Crystal & Space group & System & Theory & DFT-RPBE adsorption energy E_ads of F [eV] \\
\hline
trigonal Au2Ti4C2N & P-3m1 & (0001) facet, slab: large & RPBE & 0.46 \\
rhombohedral ordered Hf0.5Zr0.5C & R-3m & (10-14) facet, slab: large & RPBE & -0.69 \\
rhombohedral ZrCaP2 & R-3m & (10-14) facet, slab: large & RPBE & -0.70 \\
monoclinic IrY3Te2 & C2/m & (10-1) facet & RPBE & -1.89 \\